At the r²SCAN+rVV10 level, the reaction 1/2 O2(g) → O(surface) on H-terminated Ge(110) (one H per top Ge) with 8.8 O per nm² adsorbed (in-plane supercell area: 1.36 nm2) (remark: this method missed its lab check on metals) shows a mean ΔE_rxn from zero up to this coverage of -2.74 eV and a mean ΔE_rxn from 4.4 nm⁻² up to this coverage of -2.71 eV.
At the RPBE//r²SCAN+rVV10 level, the reaction NH2(surface) + 1/2 Cl2(g) → Cl(surface) + 1/2 N2(g) + H2(g) on GaN(0001), with NH2 on three in four of the top Ga atoms and NH3 on the rest, after replacing 5.7 NH2 per nm² by Cl (1.05 nm² cell) (remark: not checked against measurements; the polar slab has an unscreened field) shows a mean ΔE_rxn from zero up to this coverage of -1.02 eV.
At the rev-vdW-DF2//r²SCAN+rVV10 level, the reaction NH3(g) → N(surface) + 3/2 H2(g) on bare Rh(100) following nitrogen adsorption, 7.0 × 10¹⁴ cm⁻² N added (in-plane supercell area: 1.15 nm2) (remark: r2SCAN+rVV10 missed its lab check; r2SCAN+rVV10's magnetism here may be an artefact) shows a mean ΔE_rxn from zero up to this coverage of 0.30 eV.
At the rev-vdW-DF2//r²SCAN+rVV10 level, the reaction OH(surface) + 1/2 F2(g) → F(surface) + 1/2 O2(g) + 1/2 H2(g) on hydroxylated monoclinic ZrO2(001), with 7.5 bridging OH per nm², after replacing 1.9 OH per nm² by F (in-plane supercell area: 1.07 nm2) (remark: not checked against measurements) shows a mean ΔE_rxn from zero up to this coverage of -0.74 eV.